First-principles data

According to HSE06, a Sb dopant on a Cu site (SbCu) in Ba2CuO3 (Immm, no. 71) (1 in 5) has a substitution energy of -1.38 eV.

According to HSE06, a Sb dopant on a vanadium site (Sb_V) in CV2 (P-3m1, no. 164) (1 in 18) (remark: doubtful: it includes the strain energy of another functional's geometry) has a substitution energy of 3.82 eV.